Simulation summary

| compound | space group | case | functional | remark | V/N [Å^3/atom] |
|---|---|---|---|---|---|
| MnFeIn4O8 | No. 216 | -1% biaxial strain in the (001) plane | DFT-PBEsol | not the ground state | 12.9 |